Calculated properties

Calculations on a 2D slab of BiSb3S6 with DFT (PBE) yield a cell length a of 3.864 Å, a length of lattice vector b of 20.39 Å, a mean nearest-neighbor separation of 2.515 Å, a vertical distance between the top and bottom atoms of 6.068 Å, a shortest bond length from Sb to its first coordination sphere of 2.439 Å and a longest center-to-vertex distance in the Sb coordination polyhedron of 2.887 Å.
Calculations on hexagonal CaGa2 [P6_3/mmc] (at 2 GPa) with PET-MAD-S 1.6 (machine-learned potential) yield a V/N of 20.4 A^3/atom.
Calculations on hexagonal TaC [P6_3mc] (started as P63mc (form 2)) with PET-OMAD-S (machine-learned potential) yield a heat of formation of -0.06 eV/atom. Experimentally, TaC (Fm-3m) has a formation enthalpy of -35 kcal/mol (298 K).
Calculations on Al2SeS [R3m] with PBE+D3(BJ) yield a lowest zone-center optical phonon frequency (negative if imaginary) of 73.43 cm⁻¹.